Calculated properties

According to MACE-MPA-0 (machine-learned potential), GaAl3P3As [P3m1] has a C44 of 34.47 GPa, a Poisson's ratio from the Hill-averaged bulk and shear moduli of 0.301, an empirically predicted hardness HV of 6.062 GPa, a polycrystalline P-wave velocity of 6.763 km s⁻¹, a vt (polycrystal) of 3.611 km s⁻¹ and a θD from the mean sound velocity of 432.1 K. According to r²SCAN, Ta2AlLuO8 [P2, no. 3] has an absorption edge at α = 10 μm⁻¹ of 4.818 eV, a reflectance at 589 nm of 13.94 %, a refractive index at 589 nm of 2.192, an absorption index k at 589 nm of 0.000, a refractive index at 193 nm of 2.036 and an absorption index k at 193 nm of 1.250. At the r²SCAN level, Zr2TiHfO2 [Pm, no. 6] (Pm order with 46% unlike pairs) shows a cell parameter a of 5.120 Å, a lattice constant b of 3.184 Å, a cell length c of 5.495 Å, a crystallographic density Dx of 8.173 g/cc and a mean NN distance of 2.243 Å. According to GGA-PBEsol, Al2ScCNO [R-3m, no. 166] has a formation enthalpy of -1.68 eV atom⁻¹.